With r2SCAN, we obtain for ScAl3N4 [R3m] (-2.25% biaxial strain in the (11-20) plane, other dimensions held) an E(ε) − E(0) of 17.97 meV per atom and an average in-plane stress (tensile positive) of -11.34 GPa.
Calculations on antiperovskite Sr3GeO [No. 62] (6 GPa) with MN12-SX (remark: doubtful: the k-mesh, or the interpolation on it, may be too coarse) yield a strong optical absorption onset E_onset at 10 μm⁻¹ of 1.059 eV, a reflectivity at 589 nm of 33.52 %, an index of refraction at 589 nm of 3.436 and an extinction coefficient at 589 nm of 0.998.
Calculations on AgSc3CdMg [No. 139] (biaxially strained by +2% in the (110) plane, cell otherwise fixed) with HSE06 yield a density of states within about 0.4 eV of the Fermi energy of 0.607 states/eV per atom, an E(ε) − E(0) of 8.034 meV per atom and an average in-plane stress (tensile positive) of 2.781 GPa.
Calculations on TaWMo3 [Cm] (-2.4% biaxial strain in the (001) plane) with MACE-MPA-0 (machine-learned potential) yield a V/N of 15.9 A^3/atom.
With GFN1-xTB (tight binding), we obtain for GeSi13 [No. 8] (1 GPa) a m_h* (harmonic average over directions) of 0.286 m₀.
Calculations on Ta2PtTe6 [No. 12] with r2SCAN+D3(BJ) yield a V/N of 26.5 A^3/atom.
Calculations on PdCo9Fe2 [No. 156] (uniaxial strain ε = +1% along [0001]) with EAM (force field) yield a V/N of 11.6 A^3/atom.
With r2SCAN, we obtain for CaSbAsO6 [No. 149] a bulk modulus K of 121 GPa.
Calculations on Co3IrZr2 [No. 166] with N12 yield a density of states within about 0.2 eV of the Fermi energy of 1.223 states/eV per atom.
Calculations on W2Zr3 [No. 139] (uniaxial strain ε = -1.6% along [001]) with r2SCAN yield a V/N of 19.7 A^3/atom.
With N12-SX, we obtain for AcCuTeO6 [P312] a magnetic moment per atom of 0.22 μB/atom.
With r2SCAN, we obtain for In2BiS4 [Imma] (+4.5% uniaxial strain along [010]) a cell parameter a of 7.819 Å, a lattice parameter b of 8.468 Å, a unit-cell parameter c of 11.01 Å, a density of 5.166 g cm⁻³, an average nearest-neighbor distance of 2.656 Å and a shortest S–X distance (X in the first shell) of 2.595 Å.